crystal	case	theory	remark	saddle-point energy relative to the neutral dangling bond and H2O at infinite separation [eV]
three-coordinated Si defect (2 × Si, 1 × O neighbors) near the interface of Si(001) with SiO2	1.2 Å into the Si from interface 1, total charge 0, reaction: Si• + H2O → Si-OH + H	DFT (r2SCAN)	one path at one site in one model; the released atom ends up bonded, not free; an end point may not be fully relaxed; more than one step, with one saddle converged; not checked against measurements	0.23